Computed values

Q: What does HISS give for Zr_Al near the a-ZrO$_2$/a-Al$_2$O$_3$ interface (0.8 Å into the amorphous Al2O3 from interface 1, at a site bonded to 5 O) (remark: one site in one model; includes a wider rearrangement of the stack; not converged with the cell's size; the same calculation in HSE06 missed its lab check)?
A: The thermodynamic charge-state transition energy (+1/0) measured from the valence band top of amorphous ZrO$_2$ is 4.84 eV and the thermodynamic charge-state transition energy (0/-1) measured from the valence band top of amorphous ZrO$_2$ is 5.21 eV.